Simulation summary

compound, space group, theory, formation enthalpy [eV atom⁻¹]
HfVN₂, P6₃/mmc, r2SCAN, -1.45
La₃RuGe₃, Cmcm, r2SCAN, -0.78